Computed values

rhombohedral AlCuS2 (space group R-3m) / HSE06 hybrid DFT / calculated E_g (direct) 3.391 eV / harmonic average of the effective mass of holes over crystal directions 0.639 m₀; vs lab value: AlCuS2 (I-42d): hole mass 1.1 m_e (single crystal, heavy holes, topmost valence band V1, from exciton translation mass 1.0-1.3, exciton reflectivity analysis); AlCuS2 (chalcopyrite, I-42d): band gap 3.49 eV (direct)
tetragonal Ge2SnS2Te (space group I4/mmm) / DFT (PBEsol) / volume per atom 24 Å3/atom
tetragonal Ga4Ru5Mn (space group P4/mmm) / MACE-MPA-0 (machine-learned potential) / volume per atom 14 Å3/atom
tetragonal AuPd2Ta (space group I4/mmm) / DFT-LDA / volume per atom 15 Å3/atom